Simulation summary

| Formula | Space group | Case | Functional | Remark | Result | experiment |
|---|---|---|---|---|---|---|
| PbSbPS | R3m, no. 160 | - | DFT (r2SCAN) | - | bulk modulus 37 GPa | - |
| TaBO4 | I41/amd | temperature: 300, grain: 1000 | DFT (PBEsol) | - | largest principal value of the PBEsol BTE lattice thermal conductivity tensor at 300 K 52.25 W/(m·K); average lattice thermal conductivity of the isotopically pure crystal at 300 K (BTE, PBEsol) 46.32 W/(m·K); PBEsol-BTE ratio of four-phonon to total scattering for heat-transporting modes at T = 300 K 2.4 %; MFP above which phonons contribute half of κ_L at 300 K from the Boltzmann transport equation with PBEsol 198.2 nm; κ_lat (a axis, 300 K, PBEsol BTE) 43.13 W/(m·K); κ_ph,b (300 K, PBEsol BTE) 43.13 W/(m·K) | - |
| ordered ZnGeAs₀.₅P₁.₅ | C2, no. 5 | - | hybrid DFT (HSE06) | - | magnetic moment per atom 0.0 μB per atom | - |
| Be3N2 | R3m | - | r²SCAN+rVV10 | - | bulk modulus 223 GPa | - |
| Re₃MoCN | P3m1, no. 156 | - | DFT (r2SCAN) | - | atomic volume 12 Å³/atom | - |
| Mg4Pt3H4 | I4/mmm | (112) surface | DFT (r2SCAN) | - | work function 4.2 eV | - |
| BaTiO₇Te₂ | Ama2, no. 40 | - | DD-r²SCANH with spin-orbit coupling | - | offset of the lowest direct gap above the band gap computed with DD-r²SCANH 0.13 eV | - |
| Cu₄Co₃GaO₈ (copper cobalt gallium oxide) | R-3m, no. 166 | - | r²SCAN+U | - | magnetic moment per atom 0.0 μB per atom | - |
| Na₂Li₂Ni₂Si₁₇ (sodium lithium nickel silicide) | I4₁/amd, no. 141 | NSP calculation | hybrid DFT (HSE06) | - | calculated VBM–CBM gap 0.0 eV | - |
| LaSiAsO₆ | P-6c2, no. 188 | - | DFT (r2SCAN) | - | bulk modulus 179 GPa | - |
| V₂BaSi₄O₁₂ | C2/m, no. 12 | - | r²SCAN+U | - | bulk modulus 103 GPa | - |
| Li2Sn(OH)6·2H2O | P21/c | - | r²SCAN+rVV10 | - | E_form -1.4 eV atom⁻¹ | - |
| Y₃N₂F₂ | R-3m, no. 166 | - | r²SCAN+D4, from the optical spectrum | - | plasma frequency of the conduction electrons 3.62 eV | - |
| ordered InAs₀.₅P₀.₅ | Cmmm, no. 65 | - | hybrid DFT (HSE06) | - | calculated VBM–CBM gap 1.1 eV | - |
| GaSCl | Pmn2₁, no. 31 | - | HSE06+D3 | - | calculated minimum direct band gap 4.44 eV; mass density 3.28 g/cc; formation energy with respect to competing phases -30 meV atom⁻¹ | - |
| Hg₂WO₄ (mercury tungsten oxide) | C2/c, no. 15 | temperature: 600, bands: hse06, carriers: holes, doping: 19 | AMSET without the carriers' screening of phonons (r²SCAN's bands fitted to HSE06's, with spin-orbit coupling) | - | Seebeck coefficient calculated with AMSET at 600 K and a hole concentration of 10¹⁹ cm⁻³ 412 μV K⁻¹; maximum p-type power factor at 600 K from AMSET 3.1 μW/(cm K²); (S²σ)_max for hole doping along the highest-PF axis (AMSET, T = 600 K) 5.8 μW/(cm K²); AMSET p-type PF_best/PF_worst at 600 K and the optimal doping for the best axis 3.5; maximum p-type thermoelectric figure of merit at 600 K (assumed κ_L) 0.17 | - |
| Ba-Bi compound Ba₃Bi₄ | Fdd2, no. 43 | temperature: 300, bands: hse06, carriers: holes, doping: 19 | r²SCAN's bands fitted to HSE06's (with spin-orbit coupling) | - | input bandgap (HSE06+SOC) 0.13 eV | - |
| W₃Ta₂Ge₂Si₈ | I4/mmm, no. 139 | - | r²SCAN+rVV10, with independent particles | - | film k at 365 nm 2.59; index of refraction of the film at 365 nm 3.97 | - |
| gamma-Ni₂SiO₄ | - | temperature: 300, grain: 20 | Boltzmann equation in the hybrid HSE06 | without scattering by spins | direction-averaged lattice thermal conductivity κ_lat at 300 K from the HSE06 phonon BTE 25.94 W/(m·K); lattice thermal conductivity along the least conductive direction at 300 K (BTE, HSE06) 25.94 W/(m·K); κ_L anisotropy (max/min) at 300 K from the HSE06 phonon BTE 1.00; average lattice thermal conductivity at 300 K for a grain size of 20 nm (HSE06) 6.8 W/(m·K) | - |
| Ca-Rh-Cu-Zn compound CaRh₃CuZn | P-6m2, no. 187 | - | DFT (r2SCAN) | - | magnetic moment per atom 0.2 μB per atom | - |
| NaBi₃S₅ (sodium bismuth sulfide) | C2/m, no. 12 | - | r²SCAN+rVV10 | - | mass density 5.98 g/cc; formation energy with respect to competing phases 6 meV atom⁻¹; cohesive energy of the solid 3.33 eV atom⁻¹ | - |
| Ta₅W₄B₂ (tantalum tungsten boride) | Cmmm, no. 65 | (131) surface | DFT (r2SCAN) | - | surface energy γ 3.4 J/m^2 | - |
| RbNi₃O₆ (rubidium nickel oxide) | C2/m, no. 12 | temperature: 300 | Boltzmann equation in PET-OMat, on a structure that the potential relaxed and DFT didn't | - | orientationally averaged κ_ph at T = 300 K from the BTE with MLIP force constants 6.11 W/(m·K); BTE-calculated κ_latt in the direction of easiest heat flow at 300 K (ML interatomic potential) 9.42 W/(m·K); smallest principal value of the MLIP-based BTE lattice thermal conductivity tensor at 300 K 0.95 W/(m·K); highest-to-lowest directional ratio of lattice thermal conductivity κ_l at 300 K obtained by solving the BTE with a machine learning potential (MLP) 9.91; average isotopically pure lattice thermal conductivity at 300 K (BTE, machine-learning potential) 6.23 W/(m·K); average phonon linewidth as a percentage of frequency at 300 K from a BTE calculation with a machine learning potential (MLP) 2.07 % | - |
| LiNbN₂ (lithium niobium nitride) | Pnma, no. 62 | - | DFT (r2SCAN) | - | magnetic moment per atom 0.0 μB per atom | - |
| BaHfN₂ (barium hafnium nitride) | P4/nmm, no. 129 | - | DFT (r2SCAN) | - | E_form -1.6 eV atom⁻¹ | - |
| Ta₃O₆N (110) | Cm, no. 8 | - | DFT (r2SCAN) | - | surface energy γ 1.1 J/m^2 | - |
| La₂O₃ (lanthanum oxide) | P-3m1, no. 164 | temperature: 300 | Boltzmann equation in PET-MAD, on a structure that the potential relaxed and DFT didn't | - | orientationally averaged κ_ph at T = 300 K from the BTE with MLIP force constants 3.64 W/(m·K); BTE-calculated κ_latt in the direction of easiest heat flow at 300 K (ML interatomic potential) 3.88 W/(m·K); smallest principal value of the MLIP-based BTE lattice thermal conductivity tensor at 300 K 3.17 W/(m·K); highest-to-lowest directional ratio of lattice thermal conductivity κ_l at 300 K obtained by solving the BTE with a machine learning potential (MLP) 1.23; average isotopically pure lattice thermal conductivity at 300 K (BTE, machine-learning potential) 3.65 W/(m·K); average phonon linewidth as a percentage of frequency at 300 K from a BTE calculation with a machine learning potential (MLP) 4.03 % | - |
| rutile HfO2 | P42/mnm | - | r²SCAN0 | - | calculated VBM–CBM gap 6.8 eV | HfO2 (phase not stated): band gap 5.68 eV |
| Pt-Be-Al compound PtBe₄Al | R-3m, no. 166 | - | DFT (r2SCAN) | - | Drude plasma frequency calculated with r2SCAN 5.02 eV; line resistivity at 8 nm linewidth and 300 K (square cross-section, r2SCAN) 26.6 μΩ cm; r2SCAN electron-phonon resistivity at 77 K in the Ziman approximation 1.02 μΩ cm; electron transport lifetime τ_tr at 300 K (Drude model, r2SCAN) 17.2 fs; phonon-limited temperature coefficient of resistivity α (300 K) 0.473 % per K; r2SCAN electrical resistivity anisotropy ratio (max/min) 1.25 | - |
| Ba-Mg-Cd compound BaMg₂Cd₄ | Pnma, no. 62 | - | DFT (r2SCAN) | - | E_form -0.2 eV atom⁻¹ | - |
| CaRh2O4 | P21/m | temperature: 300 | Boltzmann equation in PET-MAD, on a structure that the potential relaxed and DFT didn't | - | κ_C/(κ_P + κ_C) at 300 K (phonon BTE, ML potential) 2.00 %; 4ph share of the total scattering rate of heat-carrying phonons at 300 K (phonon BTE with an ML potential) 4.0 %; mean free path above which phonons carry half of the heat at 300 K (Boltzmann transport, machine-learned potential) 54.0 nm; BTE-calculated a-axis lattice thermal conductivity κ_L at T = 300 K using a machine learning potential (MLP) 32.78 W/(m·K); MLIP-based phonon thermal conductivity in the b direction at 300 K from Boltzmann transport theory 29.94 W/(m·K); lattice contribution to the c-axis thermal conductivity at 300 K from Boltzmann transport theory with a machine learning potential (MLP) 11.59 W/(m·K) | - |
| Ca2Ir2Ge | Immm | - | DFT (r2SCAN) | - | magnetic moment per atom 0.0 μB per atom | - |